First-principles data

Within PET-OMat-S (machine-learned potential), Ni6SiAs (P4/mmm) is found to have a cell volume per atom of 11.1 A^3/atom.